Calculated properties

A Hf substitutional on Mn (Hf(Mn)) in D019 Mn3Ga (P63/mmc, hexagonal) (site fraction 1/18) was studied in DFT-r2SCAN (remark: not the ground state), where its substitution energy equals 1.25 eV.
Within PET-OMat-S (machine-learned potential), a Ni substitutional on Au (Ni(Au)) in Au3Cu (Pm-3m, cubic) (site fraction 1/24) is found to have a substitution energy of 0.25 eV.
Within MS-B86bl, a Hg substitutional on In (Hg(In)) (site 3 of 3) in In6AlPSb6 (P1, triclinic) (site fraction 1/12) (remark: doubtful: it includes the strain energy of another functional's geometry) is found to have a substitution energy of 0.64 eV.
Within MS-PBEl, a Si substitutional on Ga (Si(Ga)) (7-fold site) in Ba4Ga2O (P21/m, monoclinic) (site fraction 1/8) (remark: doubtful: it includes the strain energy of another functional's geometry) is found to have a substitution energy of 0.09 eV.
A Cu substitutional on Ni (Cu(Ni)) (next to 12 Al) in Ni3Al8 (C2/m, monoclinic) (site fraction 1/9) was studied in PET-OMat-S (machine-learned potential), where its substitution energy equals 0.93 eV.
A Ni substitutional on Ru (Ni(Ru)) in Mg3Ru2Ga3 (P-62m, hexagonal) (site fraction 1/6) was studied in r2SCAN+rVV10, where its substitution energy equals 0.12 eV.
A Co substitutional on Cu (Co(Cu)) (next to 8 Al and 4 Pt) in Pt3Cu2Al3 (P4mm, tetragonal) (site fraction 1/8) was studied in DFT-r2SCAN (remark: doubtful), where its substitution energy equals -0.30 eV.
A B substitutional on S (B(S)) in sulphotsumoite (Bi3Te2S) (site fraction 1/6) was studied in mBEEF (remark: doubtful: it includes the strain energy of another functional's geometry), where its substitution energy equals 4.34 eV.
A Ta substitutional on Hf (Ta(Hf)) in ordered Hf0.5Ti1.5Al (P-3m1, trigonal) (site fraction 1/6) was studied in MACE-MPA-0 (machine-learned potential), where its substitution energy equals 0.23 eV.
Within DFT-r2SCAN, a Si substitutional on Ga (Si(Ga)) in WNi6Ga (P4/mmm, tetragonal) (site fraction 1/4) is found to have a substitution energy of -0.14 eV.
Within DFT-r2SCAN, N substituting for O (site 2 of 6) in MgScTaO5 (Amm2) (1 in 30) is found to have a substitution energy of 5.30 eV.
Within DFT-r2SCAN, Cd substituting for Al in CaAlB3O7 (Cmme) (1 in 4) is found to have a substitution energy of 7.71 eV.
Within DFT-PBEsol, a Cu substitutional on Ga (Cu(Ga)) in TlSe-type In0.5Ga0.5Te (site fraction 1/8) is found to have a substitution energy of 0.98 eV.
Within DFT (LDA), a Bi substitutional on Pb (Bi(Pb)) (site 2 of 2) in RbNaPb2As2 (P3m1, trigonal) (site fraction 1/8) (remark: doubtful) is found to have a substitution energy of 0.48 eV.
Within DFT-HSE06, a Ti substitutional on W (Ti(W)) in TaW2 (I4/mmm, tetragonal) (site fraction 1/18) is found to have a substitution energy of 0.61 eV.
Within PET-OMat-S (machine-learned potential), a Sn substitutional on Si (Sn(Si)) in B2 iron monosilicide (site fraction 1/16) is found to have a substitution energy of 2.99 eV.
A C substitutional on S (C(S)) in orthorhombic silicon(IV) sulfide (site fraction 1/24) was studied in DFT (LDA) (remark: doubtful: it includes the strain energy of another functional's geometry), where its substitution energy equals 5.56 eV.
An I substitutional on Se (I(Se)) (next to 4 Cd) in Cd3Hg3S4Se2 (P3m1, trigonal) (site fraction 1/6) was studied in DFT (LDA) (remark: doubtful: it includes the strain energy of another functional's geometry), where its substitution energy equals 0.40 eV.
A Sr substitutional on La (Sr(La)) in LaScC (Pmmn, orthorhombic) (site fraction 1/12) was studied in DFT-HSE06, where its substitution energy equals 0.58 eV.
A Co substitutional on Cu (Co(Cu)) in CaCuAs (P31m, trigonal) (site fraction 1/9) was studied in DFT (LDA) (remark: doubtful: it includes the strain energy of another functional's geometry), where its substitution energy equals 1.42 eV.
A B substitutional on Ga (B(Ga)) in In3Ga2AlSb6 (P-4m2, tetragonal) (site fraction 1/4) was studied in DFT-PBEsol, where its substitution energy equals 1.93 eV.
A Nb substitutional on Ta (Nb(Ta)) (site 1 of 2) in TaIr3 (R-3m, rhombohedral) (site fraction 1/12) was studied in DFT-r2SCAN, where its substitution energy equals 0.25 eV.
A Zr substitutional on Cr (Zr(Cr)) (12-fold site) in Cr23C6 (Fm-3m, cubic) (site fraction 1/23) was studied in DFT-r2SCAN (remark: doubtful), where its substitution energy equals 0.64 eV.
Within optB86b-vdW, a P substitutional on O (P(O)) (5-fold site) in Sr2PbO4-type dicadmium stannate (site fraction 1/16) (remark: doubtful: it includes the strain energy of another functional's geometry) is found to have a substitution energy of 4.93 eV.